We ran PBE0@PBE on rhombohedral SnO2 (R32) and found that its calculated electronic band gap is 4.46 eV. Experiment gives SnO2 (P42/mnm) a band gap of 3.62 eV (300 K).